Computed values

PBEsol on HSE06 geometries run on 4H-carborundum, magnesium atom occupying a silicon lattice site complexed with a vanadium atom occupying a silicon lattice site, 4H polytype, charge 0, spin 1/2, on the hexagonal site of Si and the quasi-cubic site of Si, about C1 symmetry, nucleus: V with 4 C at 1.82 to 1.94 Å, part of the defect, 4.98 Å from the atom with the most spin (remark: transition-metal guests' couplings missed their lab check) finished: isotropic hyperfine constant a_iso of vanadium-51 = 1.65 MHz, axial anisotropy (A∥ − A_iso)/2 of the ⁵¹V hyperfine tensor = -0.71 MHz